At the DFT-PBEsol level, Zn2SiO4 phase II shows an energy relative to the Pbam phase of -113.1 meV atom⁻¹. According to MACE-MPA-0+D3(BJ) (machine-learned potential), tetragonal Ta2O5 in #139 has an energy relative to the Pbam phase of 65.61 meV atom⁻¹.